First-principles data

When the elementary step AlH(CH3)2* → Al(CH3)2* + H* on Al3Ta(110) (Al termination) with N(CH3)2 pre-adsorbed at 3.6 per nm² (1.4 nm² of surface per periodic cell) is calculated with harmonic transition-state theory on r2SCAN+rVV10//rev-vdW-DF2 (remark: the same calculation in rev-vdW-DF2 missed its lab check on clean surfaces' barriers), the log10(k1/s⁻¹), forward step, T = 200 °C is 8.4, the log10(k1/s⁻¹), forward step, T = 300 °C is 9.3, the log10(k1/s⁻¹), forward step, T = 400 °C is 9.9 and the log10 of the reactive sticking coefficient at 300 °C, neglecting site blocking by the layer is -0.1.
We ran LC-ωPBE-D3(BJ)/SMD//B3LYP-D4 with no outer waters on the aqueous conversion of [Si(C9H6NO)(OH)4]⁻ (trigonal bipyramidal, singlet, ligand bound by 1 phenolic O) to [SiO(C9H6NO)(OH)2]⁻ (tetrahedral, singlet, ligand bound by 1 phenolic O) (balanced by liquid water; ligand, in any protonation state: 8-hydroxyquinolinate) (remark: not checked against measurements) and found that its standard Gibbs free energy change at 25 °C is -4.9 kJ/mol.
We ran HSE on a defect pair of a gallium vacancy defect and nitrogen at the arsenic position in GaAs (lowest formation energy configuration for each q) (remark: the spin is unsure) and found that its defect level E(-1/-2) − Ev, hydrostatic strain with ΔV/V₀ = -1.5% is 0.440 eV, its defect level E(-1/-2) − Ev, hydrostatic strain with ΔV/V₀ = +1.5% is 0.445 eV, its (-1/-2) transition level above the valence band maximum under +2% biaxial (001) in-plane strain, for the lowest-energy orientation is 0.299 eV, its Fermi level above EV at which the stable charge state changes between -1 and -2, for the lowest-energy defect orientation at -1% strain under uniaxial stress along [110] is 0.378 eV and its Fermi level above EV at which the stable charge state changes between -1 and -2, for the lowest-energy defect orientation at +1% strain under uniaxial stress along [110] is 0.420 eV.
When a Zn atom (bonded to 4 O; 2.36 Å from the defect) at interstitial H (charge +1; as a hydroxyl; nearest metals Zn at 2.4 Å, Zn at 2.5 Å, In at 2.5 Å, Ga at 2.7 Å and In at 2.7 Å) in amorphous InGaZnO_x (In/Ga/Zn molar ratio 2/1/3) is calculated with r²SCAN (remark: not checked against measurements; a learned potential made the glass; includes a lasting rearrangement of the glass; without the cell's charged background, about 0.2 eV higher per unit of positive charge; with the core hole its sign may differ), the initial-state Zn 1s core-level binding energy shift relative to the Zn average in the defect-free film is 0.36 eV and the Zn 1s binding energy shift without final-state effects, relative to the same atom in the absence of the defect is 0.10 eV.
When the etch step *RuCl2 + *Cl → RuCl3(g) (the Ru is an adatom, and takes Cl from the terrace) on Ru(10-10) with a terrace Cl density of 1.1 per nm² (simulation cell with a 0.92 nm² cross-section parallel to the surface) is calculated with r2SCAN+rVV10 (remark: not checked against measurements; its electronic state is in doubt; r2SCAN+rVV10's magnetism here may be an artefact), the activation energy Ea is 0.46 eV and the backward barrier from the adsorbed product state is 0.11 eV.
We ran r2SCAN+rVV10 on r2SCAN geometries on one additional Rh atom in an amorphous SiO2 network carrying one OH group per six Si atoms (defect charge 0, ensemble average over cells) (remark: not checked against measurements; the glass is a bond-switching model; a lower path may be missing) and found that its Em for migration 10 Å away from the lowest-energy site is 1.64 eV.
We ran r2SCAN+rVV10 on rescaled rev-vdW-DF2 geometries on subsurface O_i in Pd(111) (weakest-bound O at 15.1 atoms/nm² (9/cell), most stable site at 2.15–4.3 Å depth, others still adsorbed) (remark: the same calculation in rev-vdW-DF2 missed its lab check on pure metals; metastable, as a structure with a displaced host atom lies over 1 eV lower; reference state: metastable, as a structure with a displaced host atom lies over 1 eV lower) and found that its E_rel with respect to O_ads is -0.67 eV.
When randomly placed Ru atoms on Ir sites in Ir (Fm-3m) (25.0 per 100 lattice sites) is calculated with GGA-PBEsol, the g(EF), electronic density of states per atom at the Fermi level is 0.90 states/(eV atom).
We ran CCSD(T) with measured sublimation enthalpies and rev-vdW-DF2's formation energy of the solid on the reaction Ru(Me-amd)2(CO)2(g) + Al(CH3)3(g) → RuAl(s) + 7/2 C2H4(g) + 4 HCN(g) + 2 CO(g) + 9/2 H2(g) (Me-amd: N,N'-dimethylacetamidinate) and found that its ΔH_298K for the reaction is 7.07 eV.
When an oxygen–indium divacancy in bixbyite In2O3 (In site in a shell of 6 O, mean radius 2.19 Å, charge states +2 and +1 with net moments of 1 μB and 0 μB respectively) is calculated with HISS (remark: one charge is never the lowest (negative U); this method missed its lab check), the ε(2+/+) − Ev is 2.10 eV and the Ec − ε(2+/+) is 1.45 eV.
We ran HSE on a regular O atom (as a self-trapping site) near the interface of SiO2 on the polar faces of 4H-SiC (d = 0.9 Å into a-SiO2 from interface 1, 4H-SiC(0001) Si face / a-SiO2, 2 Si nearest neighbors) (remark: one site in one model; shallow levels aren't counted) and found that its equilibrium defect charge for any Fermi-level position in the band gap of 4H-SiC is 0.00 e.
We ran r²SCAN on Li on Ga's site next to Sc on Ga's site in wurtzite GaN (P63mc) (charge -2, Cs symmetry, local vibrational mode: the 8th highest of 9, in a phonon gap) (remark: its lab check passed, but had no case like this) and found that its vibrational frequency in the harmonic approximation is 424 cm^-1 and its harmonic vibrational wavenumber after ⁷Li → ⁶Li substitution of the defect Li atom is 432 cm^-1.
We ran r²SCAN on a Zn atom (bonded to 4 O; to 5 O without the defect; 3.10 Å from the defect) at interstitial H (charge -1; as a hydroxyl; nearest metals Zn at 2.3 Å, In at 2.5 Å, Zn at 2.5 Å, Zn at 2.7 Å and In at 3.0 Å) in amorphous indium-zinc oxide (1:1 In:Zn) (remark: not checked against measurements; a learned potential made the glass; it may ionize in a larger cell; metals trap two of the electrons, and in HSE06 such forms are almost never as stable as charge +1; includes a lasting rearrangement of the glass; without the cell's charged background, about 0.2 eV higher per unit of positive charge; with the core hole its sign may differ) and found that its initial-state Zn 1s core-level binding energy shift relative to the Zn average in the defect-free film is 0.50 eV and its Zn 1s binding energy shift without final-state effects, relative to the same atom in the absence of the defect is 0.86 eV.
We ran r²SCAN on an O atom (bonded to 2 In, 1 Ga and 1 Zn; 2.65 Å from the defect) at an O vacancy holding one H (charge +1; as H on metal; the missing O was bonded to 1 In and 2 Ga; nearest metals Ga at 1.9 Å, Ga at 2.2 Å, In at 2.8 Å, In at 3.4 Å and In at 3.5 Å) in amorphous InGaZnO_x (In/Ga/Zn molar ratio 3/1/1) (remark: such values missed their lab check; a learned potential made the glass) and found that its electric quadrupole coupling constant C_Q of the O-17 nucleus is -2.62 MHz and its EFG asymmetry parameter η is 0.18.
When random substitution of aluminum by bromine in cubic Al (#225) (defect-to-lattice-site ratio 2.9:100) is calculated with LDA on PBEsol geometries (remark: many defects may have changed form on relaxing), the g(EF), electronic density of states per atom at the Fermi level is 0.41 states/(eV atom).
We ran r²SCAN on sulfur at the oxygen position in ordered Hf0.5Zr0.5O2 (#7) (1Hf+2Zr-coordinated O site (mean 2.11 Å), net spin polarization 0 μB in the 0 charge state and 1 μB in the -1 charge state, 0 state taken in its metastable configuration) (remark: such energies were too low in their lab check) and found that its vertical photoionisation energy for electron release from charge state -1 is 0.60 eV.